[r2SCANh] orthorhombic BiTh₂ON in Cccm: computed bandgap = 1.08 eV
[HSE06 hybrid DFT] orthorhombic Lu₂AgNbO₆ in Pnnm: computed bandgap = 3.85 eV
[HSE06 hybrid DFT] tetragonal lithium tetrachlorozincate in I4̄2m: computed bandgap = 6.41 eV
[DD-r2SCANH with spin-orbit coupling] NaBaP in P-62m: computed bandgap = 1.87 eV
[r2SCAN+D4] Si3H7O2(OH) in P1: computed bandgap = 5.85 eV
[r2SCAN meta-GGA] cubic LaTiOsO₆ in F4̄3m: computed bandgap = 0.00 eV
[HSE06 hybrid DFT] orthorhombic BaSrPdO₃ in Imm2: computed bandgap = 2.04 eV
[r2SCAN meta-GGA] cubic WRu₄Al₃ in Im3̄m: computed bandgap = 0.00 eV